Calculated properties

Task: estimate the r2SCAN+rVV10 result for SrLaZr2O6 (I-42m) (on the lattice of SrLaTi2O6).
Answer: computed E<sub>gap</sub> 0.00 eV

Q: What does DFT (r2SCAN) give for TiSnSe<sub>4</sub> (titanium tin selenide) (P-3m1)?
A: The computed E<sub>gap</sub> is 0.20 eV.

Q: What does DFT (PBEsol) give for Y4S5Te (C2/m) (on the lattice of Bi4S5Te)?
A: The computed E<sub>gap</sub> is 0.45 eV.

Q: What does r2SCAN+rVV10+SOC give for NaLiZnGeSe<sub>4</sub> (Pc)?
A: The computed E<sub>gap</sub> is 2.12 eV.

Task: estimate the hybrid DFT (HSE06) result for NbTiGe (niobium titanium germanide) (I4/mmm) (lattice parameters set to NbNiGe values).
Answer: computed E<sub>gap</sub> 0.00 eV

Q: What does DFT (PBEsol) give for LaLu<sub>3</sub>O<sub>6</sub> (lanthanum lutetium oxide) (Pmn2<sub>1</sub>) (+1% biaxial strain parallel to (100))?
A: The computed E<sub>gap</sub> is 2.34 eV.

Q: What does DFT (PBEsol) give for Ti2CoN (Cmcm)?
A: The computed E<sub>gap</sub> is 0.00 eV.

Q: What does hybrid DFT (HSE06) give for the Ba-Al-Ga compound BaAl<sub>2</sub>Ga<sub>2</sub> (I4/mmm)?
A: The computed E<sub>gap</sub> is 0.00 eV.

Q: What does r2SCAN0 give for InGa<sub>5</sub>Sb<sub>6</sub> (indium gallium antimonide) (R3) (-2% biaxial strain parallel to (0001))?
A: The computed E<sub>gap</sub> is 1.50 eV.

Q: What does HSE06+D3(BJ) give for C<sub>2</sub>H<sub>3</sub>AgClN (P2<sub>1</sub>/m) (at a pressure of 6 GPa)?
A: The computed E<sub>gap</sub> is 4.05 eV.

Task: estimate the DFT (r2SCAN) result for KHf<sub>2</sub>N<sub>3</sub> (potassium hafnium nitride) (P-3m1).
Answer: computed E<sub>gap</sub> 2.18 eV

Task: estimate the DD-RSH-CAM result for MgAl<sub>2</sub>Se<sub>4</sub> (magnesium aluminum selenide) (P-42m).
Answer: computed E<sub>gap</sub> 3.65 eV